Within r2SCAN+rVV10 shifted to the HSE06 gap, C$_{38}$H$_{34}$Br$_2$P$_2$Pd [P$\bar{1}$] is found to have a zero-frequency electronic refractive index of 1.86, a high-frequency dielectric constant ε$_∞$ of 3.47, a n at 589 nm of 1.93, a birefringence Δn at long wavelengths of 0.033, a birefringence Δn at 589 nm of 0.044 and an Abbe number of 17.